Q: What does r²SCAN+rVV10 give for Cl* on β-Si₃N₄(0001) covered with 6.0 OH and 6.0 NH per nm² (coverage 0.67 per nm²) (remark: a self-trapped state could be lower; the gap nearly closes, so it's sensitive to the cell and method; the surface is metastable, as it has a lower form)?
A: The net Bader charge of the adsorbate is -0.74 e, the ΔE_vac on adsorption is 0.56 eV and the magnitude of the net Hirshfeld spin moment on the adsorbate is 0.01 Bohr magnetons.

Q: What does transition-state theory on r²SCAN+rVV10 give for the reaction HfCp(OMe)3 → Hf(C5H5)(OMe)2* + OMe* (with one of the surface's OH pulled off it and onto the Hf, so that the unit has no bond to the surface; HfCp(OMe)3 = (cyclopentadienyl)trimethoxohafnium) on Cu2O(100) with 5.6 bridging OH per nm² (a model of copper's native oxide) (1.43 nm² cell, gas at 10 Pa) (remark: this method missed its lab check on sticking probabilities; with estimated vibrations)?
A: The log10 of the pre-exponential factor for the reaction from the adsorbed state in s⁻¹ at 250 °C is 13.4 and the log10 of the rate constant from the adsorbed state in s⁻¹ at 250 °C is 8.2.

Q: What does r²SCAN give for a H–O defect pair (Hᵢ–Oᵢ) in 4H-SiC (4H polytype, charge -1, Cs symmetry, local vibrational mode: the 4th highest of 4, an asymmetric C-O-Si stretch) (remark: the structure may be metastable in r2SCAN)?
A: The isotopic shift in harmonic frequency when the defect's ¹⁶O is replaced by ¹⁸O is -42.1 1/cm and the Δν_harm (¹²C→¹³C, one C at 1.41 Å from defect O) is -15.2 1/cm.

Q: What does B2GP-PLYP-D3(BJ)//ωB97X-D3(BJ) give for the gas-phase ion-pair dissociation e⁻ + PdOCl → PdCl⁺ + O⁻ + e⁻ (remark: not checked against measurements)?
A: The thermochemical threshold Eth(0 K) is 10.84 eV.

Task: estimate the PBE0-D3(BJ) on r²SCAN+rVV10 geometries result for the reaction Si-N + H2O → Si-OH + H-N of one molecule with one Si-N bond in amorphous-phase Hf₂Si₂O₅N₂ (mean over 3 typical bonds) (remark: the same calculation in r2SCAN+rVV10 missed its lab check on reaction energies; a learned potential made the glass; the search is unsure in glasses with a metal; many such bonds gave no path; at some sites the attacked bond doesn't fully break).
Answer: reaction energy ΔE referenced to the isolated molecule and the bare glass, negative if favorable 0.57 eV

Task: estimate the r²SCAN+rVV10//rev-vdW-DF2 result for BNB* dissociation to BN* + B* at the (10-15) surface of ruthenium (remark: not checked against measurements).
Answer: energy of reaction with all species adsorbed separately -0.22 eV

Q: What does r²SCAN-D4//ωB97X-D3(BJ) give for the gas-phase ion-pair formation e⁻ + HfF4(NHMe2) → HfF3(NHMe2)⁺ + F⁻ + e⁻ (remark: not checked against measurements)?
A: The thermochemical threshold Eth(0 K) is 9.22 eV.

Q: What does RPBE//r²SCAN+rVV10 give for AlN(10-10), with one OH on each top Al and one H on each top N, after adsorbing 2.2 HCl per nm² (0.93 nm² cell) (remark: a rebuilt layer, which a real surface needn't reach; the starting surface has a lower form)?
A: The E_vac(modified) − E_vac(unmodified), each relative to the potential deep in the slab is 1.53 eV.

Task: estimate the PBE0-D3(BJ)//ωB97X-D3(BJ) result for gaseous Mo(CO)2(N2)⁺ (quartet, cation of: dicarbonyl(dinitrogen)molybdenum) (remark: a ground state's spin is unsure).
Answer: Eel(doublet) − Eel(quartet) 0.07 eV

Task: estimate the r²SCAN+rVV10 result for SiMeCl3 adsorbed on bare RuAl(110) (coverage 1.00 per nm², intact) (remark: at best metastable, as a reacted form is lower in r2SCAN+rVV10).
Answer: net Bader charge of the adsorbate -0.04 e and work function change upon adsorption -0.75 eV

Q: What does r²SCAN+rVV10 give for bis(ethylcyclopentadienyl)ruthenium adsorbed on a full inhibitor layer of HCOOH (bound by HCOOH + OH* → CHO2* + H2O; 1.4 per nm²) on methyl-terminated amorphous SiO₂ with residual OH (2.8 Si-CH₃ and 1.4 OH per nm²), a model of SiOCH (1.45 nm² cell) (remark: not checked against measurements; one patch of a glass that a learned potential made; the slab may have a lower form)?
A: The adsorption energy of the intact molecule, negative when bound is -0.68 eV.

Task: estimate the r²SCAN+rVV10 result for Si(nPr)Cl3 adsorbed on amorphous HfO2 with 6.7 OH per nm² (coverage 0.84 per nm², intact) (remark: one small patch, and a learned potential made the glass; at best metastable, as a reacted form is lower in r2SCAN+rVV10).
Answer: minimum Cl-Hf distance between adsorbate Cl and surface Hf 3.39 Å, minimum H-bond length, surface O-H···Cl (H···acceptor distance) 2.52 Å and largest change in d(Si–Cl) from the free to the adsorbed molecule 0.023 Å

Task: estimate the rev-vdW-DF2 result for Cu(111) with adsorbed CH₃CHCH₂ (remark: this method missed its lab check).
Answer: adsorption energy, with more negative values meaning stronger binding -0.44 eV and formation energy w.r.t. CH₄(g) + H₂(g) 2.40 eV

Q: What does r²SCAN give for an ordered alloy with Si on 1 of 8 Ge sites in Ge in Fd-3m (neutral Ge7Si cell of symmetry P-43m, in tension along [111], other stresses relaxed)?
A: The interatomic distance of the most elongated Ge-Si neighbor pair at 12.5% strain in tension is 2.666 Å, the interatomic distance of the most elongated Ge-Si neighbor pair at 15% strain in tension is 2.729 Å, the interatomic distance of the most elongated Ge-Si neighbor pair at 17.5% strain in tension is 2.812 Å, the interatomic distance of the most elongated Ge-Si neighbor pair at 20% strain in tension is 2.900 Å and the interatomic distance of the most elongated Ge-Si neighbor pair at 22.5% strain in tension is 3.019 Å.

Q: What does r²SCAN + T-matrix and Boltzmann transport give for a Co atom occupying a Ga lattice site in zinc-blende GaP in F-43m, cubic (charge -1, 3 unpaired electrons, no free-carrier scattering, 1e20 defects/cm³, 300 K, relaxation-time approximation) (remark: this method missed its lab check on dopants that give free carriers; the defect's scattering is probably a little low; leaves out scattering by the defect's spin or reorientation; the change in the bonds probably reaches beyond the atoms calculated)?
A: The frequency at which the cumulative κL reaches 50% of its total is 2.0 THz and the cutoff phonon mean free path for 50% accumulation of κ_lat is 750 nm.

Q: What does RPBE give for Ta-vacancy-assisted migration of Ta-site Mo in α-Ta (path: the lowest for long-range travel) (remark: the same calculation in PBEsol missed its lab check)?
A: The ΔVm (> 0 if the migration barrier rises under compression) is 1.2 Å^3, the strain derivative of the migration barrier for biaxial strain in the (110) plane (tensile positive), minimum over orientations is -22 meV/%, the rate of change of the diffusion barrier with equibiaxial tensile strain in the (110) plane, highest value over orientations is -5 meV/% and the change in migration barrier per unit tensile strain, uniaxial stress along [100] is -3 meV/%.

Q: What does ωB97M-V//ωB97X-D3(BJ) give for the gas-phase ion-pair formation e⁻ + Hf(CH2tBu)Cl3 → Hf(CH2tBu)Cl2⁺ (rearranged) + Cl⁻ + e⁻ (remark: not checked against measurements)?
A: The thermochemical threshold Eth(0 K) is 7.95 eV.

Q: What does r²SCAN+rVV10 give for one He atom in amorphous-phase ZrSiO₄ (at one cell's bottleneck, in a ring of 2 Zr, 3 Si and 5 O atoms, centred 1.96 Å from the nearest atom of the undisturbed glass, closest contact He to O 2.18 Å) (remark: a learned potential made the glass)?
A: The jump length across the barrier is 4.5 Å, the largest net atomic displacement in the glass network on barrier crossing is 0.1 Å, the saddle-point energy of that single hop relative to its higher-energy endpoint (lower-precision settings) is 0.68 eV and the barrier height of that single hop above the lower of its two minima, at coarser numerical settings is 0.70 eV.

Task: estimate the PBEsol on r²SCAN geometries result for Cu on Ni's site in amorphous Zr61Ni39 (mean over sites) (remark: not checked against measurements; a learned potential made the glass; only 2 sites gave a value; sites were chosen for an easy hop of the host's atom).
Answer: binding energy with an adjacent nickel vacancy, positive when binding is favorable -0.09 eV and vacancy exchange barrier with a neighboring Ni vacancy 0.16 eV

Task: estimate the PBEsol on HSE06 geometries result for an Y monovacancy in cubic Y₂O₃ (charge +1, spin 1, on the Y site with 6 O at a mean 2.28 Å, about C1 symmetry, nucleus: O with 3 Y at 2.15 to 2.26 Å, 3.29 Å from the atom with the most spin) (remark: the state is in doubt).
Answer: a_iso(¹⁷O) -1.93 MHz, ¹⁷O anisotropic hfi parameter (A∥ − a)/2 -5.99 MHz, ¹⁷O CQ -1.27 MHz and integrated spin magnetization in the atom's Voronoi volume 0.084 electrons

Task: estimate the HSE06 result for interstitial Ta in diamond cubic Si in Fd-3m (charge +2, spin 3/2, about Td symmetry, nucleus: Si with 4 Si at 2.35 to 2.36 Å, 6.1 Å from the atom with the most spin, mean of 24 alike) (remark: sensitive to the k-mesh).
Answer: integrated spin magnetization in the atom's Voronoi volume 0.008 electrons, integrated s spin density inside the atomic PAW sphere 0.001 electrons and PAW-sphere p spin population of the atom 0.002 electrons

Task: estimate the B3LYP-D4/C-PCM with no outer waters result for aqueous [Si(C2O4)(OH)4]²⁻ (octahedral, singlet, ligand bound by 2 carboxyl O; ligand, in any protonation state: oxalate).
Answer: largest harmonic vibrational wave number ν̃ 3834 1/cm

Q: What does LDA give for AlN (wurtzite), Y content 16.7% of cation sites ((0001) film at 0% biaxial strain, one quasi-random Al40Y8N48 cell, uniform polarization reversal through the layered hexagonal structure)?
A: The spontaneous polarization Ps (half the switched charge along c) is 120.7 μC/cm².

Q: What does LAK + Boltzmann transport with a constant relaxation time give for YPt2Sn in P63/mmc (r2SCAN structure) (remark: the same calculation in r2SCAN missed its lab check on Hall coefficients for a constant mean free path; so anisotropic that a polycrystal's value can lie far from the mean)?
A: The 295 K ordinary Hall coeff. (low field, B along a, − for electrons, + for holes) is 2.05 ×10⁻¹⁰ m³/C, the RH (ordinary, B → 0, B ∥ c, T = 295 K, negative if electron-like) is 5.95 ×10⁻¹⁰ m³/C and the orientationally averaged weak-field ordinary Hall coefficient at 295 K is 3.35 ×10⁻¹⁰ m³/C.

Task: estimate the CCSD(T)//PBE0-D3(BJ) result for the gas-phase reaction TiCp2(OMe)2 → TiCp2(OMe) + OMe (remark: not checked against measurements).
Answer: BDE at 298 K 300.6 kJ/mol

Q: What does PBE0-D3(BJ) on r²SCAN+rVV10 geometries give for the reaction Ti-O + H2 → Ti-H + H-O of one molecule with one Ti-O bond in amorphous-phase TiO₂ (at one 1.82 Å bond picked for a low product, with the attacked Ti bonded to 5 O, and the leaving O to 2 Ti at an angle of 146° to the bond) (remark: not checked against measurements; a learned potential made the glass; other bonds change too; the search is unsure in glasses with a metal)?
A: The energy of the unreacted molecule adjacent to the bond vs. the isolated molecule and guest-free glass is 0.62 eV.

Task: estimate the r²SCAN+rVV10//rev-vdW-DF2 result for splitting of chemisorbed SiFN(CH₃)₂ into adsorbed SiN(CH₃)₂ and a fluorine adatom on Si-terminated NbSi₂(10-12) (remark: not checked against measurements).
Answer: energy of reaction with all species adsorbed separately 0.08 eV

Q: What does PBEsol give for wurtzite GaN with Sc on 41.7% of the cation sites ((0001) film at -1% biaxial strain, one quasi-random Ga28Sc20N48 cell) (remark: the same calculation in r2SCAN+rVV10 missed its lab check)?
A: The basal-plane high-frequency permittivity ε∞,11, 3 ∥ c is 6.28 and the electronic contribution-only relative permittivity ε∞,33, 3 ∥ c is 6.52.

Q: What does HSE06 on r²SCAN geometries give for an O atom (bonded to 2 In and 1 Zn; to 3 In and 1 Ga without the defect; 1.69 Å from the defect) at an O vacancy holding two H (charge +2; as one H on metal and a hydroxyl; the missing O was bonded to 1 In, 1 Ga and 1 Zn; nearest metals Ga at 1.8 Å, Zn at 2.1 Å, In at 2.1 Å, Ga at 3.0 Å and Zn at 3.6 Å) in amorphous In-Ga-Zn oxide (In:Ga:Zn = 2:1:1) (remark: such values missed their lab check; a learned potential made the glass; includes a lasting rearrangement of the glass)?
A: The oxygen-17 quadrupolar coupling C_Q is 2.14 MHz.

Q: What does RPBE//rev-vdW-DF2 give for the reaction SiH3N(C(CH3)(NCH3))(CH3)* → Me-amd* + SiH3* on Ir(111) (Me-amd: N,N'-dimethylacetamidinate) (remark: it probably has a faster way to split; only an estimate, as no saddle converged; a reactant or product has no intact minimum)?
A: The apparent activation energy relative to the gas-phase reactant is 0.20 eV.

Q: What does RPBE//PBE0-D3(BJ) give for the gas-phase reaction Cu(acac)2 → Cu(acac)(CH3) + CH3C(O)CHCO (acac: acetylacetonate) (remark: the same calculation in ωB97M-V missed its lab check on main-group barriers; a bond opens before this saddle, over an unknown barrier)?
A: The single-step activation enthalpy at 298 K is 182.9 kJ/mol.

Q: What does r²SCAN with HSE06 band edges give for a Sn atom occupying a Pb lattice site in orthorhombic perovskite PbZrO₃ in Pbam, orthorhombic (on the 4g site with 4 O neighbours at a mean 2.50 Å)?
A: The q_max (stable charge states) is 2 e.